Computed values

formula  space group  functional  remark  result
Y3Fe2Si3 (yttrium iron silicide)  Cmcm  r²SCAN  With all its spins parallel, the crystal lies 53 meV per spin above this order in r2SCAN, which is far less than in the model. So its spins don't follow the model, and none of these values can be relied on  average iron spin moment with its induced spin polarisation included 1.73 μB
AsNaNiO4  R-3  r²SCAN+U  -  average nickel spin moment with its induced spin polarisation included 2 μB